DFT results

Co at the coincidence interface of Ir(111) with TiN(001) (most stable site, one solute atom per 1.02 nm², matched at 16:11 surface cells, rotated by 4.3°, TiN strained by 3.6% and 0.3%) was studied in r2SCAN (remark: an idealized interface, with no sites tried inside the TiN), where its distance from the Co solute to the nearest Ir atom equals 2.61 angstrom, its net atomic charge of the Co solute (Bader) equals 0.61 e, its m_Hirshfeld of the Co solute equals 1.94 μB and its Voronoi volume of the Co solute equals 13.7 Å3.